crystal	case	method	remark	result
bare (111) face of copper	reaction Ir(MeCp)(chd) → Ir(chd)* + MeCp* (Ir(MeCp)(chd) = (1,3-cyclohexadiene)(methylcyclopentadienyl)iridium), lateral cell area 0.88 nm², under 10 Pa of gas	transition-state theory on optB88-vdW//r²SCAN+rVV10	r2SCAN+rVV10 missed its lab check on sticking probabilities	Arrhenius activation energy Ea with the adsorbed state as initial state, T = 250 °C 0.81 eV; base-10 logarithm of the unimolecular rate constant from the adsorbed state in s⁻¹ at 250 °C 5.0; log10 of the backward rate constant (s⁻¹) at 250 °C 1.1; lg(rf / s⁻¹) per site, reverse reaction excluded, T = 250 °C -1.2
wurtzite CoO(0001) with 5.7 bridging OH per nm² (a model of native cobalt oxide)	reaction O-H* + SiMe2(NMe2)2 → O-SiMe2(NMe2)* + HNMe2 (SiMe2(NMe2)2 = bis(dimethylamino)dimethylsilane), lateral cell area 1.40 nm², under 10 Pa of gas	transition-state theory on HSE06-D3(BJ)//r²SCAN+rVV10	r2SCAN+rVV10 missed its lab check on sticking probabilities; a lower path may exist; includes a rearrangement of the surface; with estimated vibrations	Arrhenius activation energy Ea with the adsorbed state as initial state, T = 250 °C 1.27 eV; base-10 logarithm of the unimolecular rate constant from the adsorbed state in s⁻¹ at 250 °C 2.7
Si₀.₅Ge₀.₅(100) surface in which each Si–Ge dimer has OH on Si and H on Ge, with the OH alternating between the two sides of the row	reaction O-H* + MoF6 → O-MoF5* + HF, lateral cell area 1.22 nm², under 10 Pa of gas	transition-state theory on rev-vdW-DF2//r²SCAN+rVV10	this method missed its lab check on sticking probabilities; an electron probably moves on adsorption; one random arrangement of the alloy	Arrhenius activation energy Ea with the adsorbed state as initial state, T = 250 °C 0.54 eV; base-10 logarithm of the unimolecular rate constant from the adsorbed state in s⁻¹ at 250 °C 5.9
amorphous MoO₃ with 4.1 OH/nm² (model of the native oxide on Mo)	reaction [C2H5O]* + MoO2Cl2 → Cl* + [C2H5O]MoO2Cl at a full inhibitor layer of ethanol (bound by EtOH + OH* → C2H5O* + H2O; 3.4 per nm²), less one molecule per cell,, lateral cell area 1.46 nm², under 10 Pa of gas	transition-state theory on optB88-vdW//r²SCAN+rVV10	not checked against measurements; from a constrained structure, not a true saddle; one patch of a glass that a learned potential made; the constraint may raise the top; the products lie above the transition state; with estimated vibrations	Arrhenius activation energy Ea with the adsorbed state as initial state, T = 400 °C 0.59 eV; base-10 logarithm of the unimolecular rate constant from the adsorbed state in s⁻¹ at 400 °C 8.8; base-10 logarithm of the reactive sticking coefficient, 400 °C -2.3
OH-terminated amorphous Al₂O₃ (7.2 OH nm⁻²)	reaction O-H* + GaCl3 → O-GaCl2* + HCl at a full inhibitor layer of aniline (bound by aniline + OH* → C6H6N* + H2O; 4.5 per nm²), lateral cell area 1.11 nm², under 10 Pa of gas	transition-state theory on r²SCAN+rVV10	not checked against measurements; from a constrained structure, not a true saddle; one patch of a glass that a learned potential made; the slab has a lower form; the top may be a constrained point on the way into the layer; with estimated vibrations	Arrhenius activation energy Ea with the adsorbed state as initial state, T = 250 °C 1.58 eV; base-10 logarithm of the Arrhenius A factor for reaction from the adsorbed precursor state in s⁻¹ at 250 °C 13.1; base-10 logarithm of the unimolecular rate constant from the adsorbed state in s⁻¹ at 250 °C -2.2; log10 of the backward rate constant (s⁻¹) at 250 °C 1.6; base-10 logarithm of the reactive sticking coefficient, 250 °C -15.8
α-cristobalite SiO₂(101) surface with a single-silanol density of 4.9 nm⁻²	reaction O-H* + MoCl5 → O-MoCl4* + HCl at a full inhibitor layer of (dimethylamino)trimethylsilane (bound by SiMe3(NMe2) + H* → SiC3H9* + C2H7N; 2.5 per nm²), less one molecule per cell,, lateral cell area 1.63 nm², under 10 Pa of gas	transition-state theory on rev-vdW-DF2//r²SCAN+rVV10	not checked against measurements; an unconfirmed saddle; with estimated vibrations	Arrhenius activation energy Ea with the adsorbed state as initial state, T = 400 °C 0.47 eV; base-10 logarithm of the unimolecular rate constant from the adsorbed state in s⁻¹ at 400 °C 7.2; log10 of the backward rate constant (s⁻¹) at 400 °C 10.9; base-10 logarithm of the reactive sticking coefficient, 400 °C -5.3
(0001) face of beta-Si₃N₄ carrying 6.0 silicon-hydrogen bonds and 6.0 NH groups per square nanometre	reaction N-H* + HfCp(NMe2)3 → N-Hf(C5H5)(NMe2)2* + HNMe2 (HfCp(NMe2)3 = (cyclopentadienyl)tris(dimethylamido)hafnium), lateral cell area 1.50 nm², under 10 Pa of gas	transition-state theory on ωB97M-V//r²SCAN+rVV10	r2SCAN+rVV10 missed its lab check on sticking probabilities	Arrhenius activation energy Ea with the adsorbed state as initial state, T = 250 °C 1.60 eV; base-10 logarithm of the unimolecular rate constant from the adsorbed state in s⁻¹ at 250 °C -6.1; log10 of the backward rate constant (s⁻¹) at 250 °C 9.5; base-10 logarithm of the reactive sticking coefficient, 250 °C -16.9
bare (110) face of tungsten	reaction C2H5S* + H2O → C2H6S + OH* at a full inhibitor layer of diethyl sulfide (bound by Et2S → C2H5S* + C2H5*; 2.7 per nm²), lateral cell area 1.48 nm², under 10 Pa of gas	transition-state theory on r²SCAN+rVV10	this method missed its lab check on layers' densities and losses; the reference surface relaxed to a lower form	Arrhenius activation energy Ea with the adsorbed state as initial state, T = 250 °C 0.59 eV; base-10 logarithm of the Arrhenius A factor for reaction from the adsorbed precursor state in s⁻¹ at 250 °C 10.7; base-10 logarithm of the unimolecular rate constant from the adsorbed state in s⁻¹ at 250 °C 5.0; log10 of the backward rate constant (s⁻¹) at 250 °C 10.9; Arrhenius activation energy for product desorption into the gas phase at 250 °C 1.63 eV; log10 of the product desorption prefactor in s⁻¹ (250 °C) 18.4